Calculated properties

formula & symmetry & case & functional & remark & result \\
\hline
ordered Ba$_{0.5}$Sr$_{0.5}$Cl$_{2}$ & Pmmn, No. 59 & 2/2 SL & PET-MAD-S 1.6 (machine-learned potential) & - & shear modulus (VRH average) 13.38 GPa; Young's modulus E in the Hill approximation 35.62 GPa; ν (Hill average) 0.331; speed of sound (longitudinal, polycrystalline) 4.000 km s⁻¹; polycrystalline shear wave velocity 2.010 km s⁻¹; Debye temperature from elastic constants 214.5 K \\
ordered Mg$_{0.5}$Cd$_{0.25}$Zn$_{0.25}$Se$_{0.5}$S$_{0.5}$ & C2/m, No. 12 & 2/2 SL & MACE-MPA-0+D3(BJ) (machine-learned potential) & - & mean atomic volume 19 Å³ per atom \\
ordered HgS$_{0.75}$Se$_{0.25}$ & Amm2, No. 38 & - & r²SCAN & doubtful: it includes the strain energy of another functional's geometry & enthalpy of formation -0.2 eV atom⁻¹ \\
FePdPt$_{2}$ intermetallic & P4/mmm, No. 123 & - & MACE-MPA-0 (machine-learned potential) & - & elastic stiffness c44 114.3 GPa; highest Γ-point phonon frequency of the simulation cell 206.4 cm⁻¹; ν (Hill average) 0.315; speed of sound (longitudinal, polycrystalline) 4.718 km s⁻¹; polycrystalline shear wave velocity 2.450 km s⁻¹; Debye temperature from elastic constants 331.8 K \\
K$_{2}$SeBr$_{6}$ & Fm$\bar{3}$m, No. 225 & - & r²SCAN & - & enthalpy of formation -1.1 eV atom⁻¹ \\
AgCuNiSn & Pm & 4 + 4 superlattice & GGA-PBE & - & mean atomic volume 16 Å³ per atom \\
NbS$_{2}$ (niobium sulfide) & - & ultrathin sheet, bilayer, parallel stacking, S over Nb & PBE+D3(BJ) & - & mean density of states in a window of roughly ±0.2 eV centred on E$_{F}$ 0.848 states/eV per atom; interlayer binding energy of the bilayer 0.523 J/m2 \\
Sb$_{2}$SeTe$_{2}$ & - & ultrathin sheet, bilayer, 180° twist, Te on top of Se & DFT-LDA & doubtful & ionization potential (IP) 5.4 eV \\
PbBr$_{2}$ (lead bromide) & - & ultrathin sheet, bilayer, parallel stacking, Br over Br & r²SCAN & - & conduction band minimum below the vacuum level 4.1 eV \\
Ta2HfNbV2C4 & Pc & 2 + 2 superlattice & GGA-PBEsol & - & mean density of states in a window of roughly ±0.4 eV centred on E$_{F}$ 0.329 states/eV per atom \\
BiSbSTe$_{2}$ & - & ultrathin sheet & PBE+D3(BJ) & - & calculated direct gap E$_{g}$,dir 1.132 eV \\
Hf$_{2}$Ti$_{2}$CN & I$\bar{4}$m2, No. 119 & 1/1 SL & PET-OMAD-S (machine-learned potential) & - & elastic stiffness c44 89.24 GPa; highest Γ-point phonon frequency of the simulation cell 725.5 cm⁻¹ \\